formula; symmetry; case; functional; WF [eV]
CrAu3; Pm-3m; (111) face, 9.3 Å thin film; DFT (PBEsol); 5.05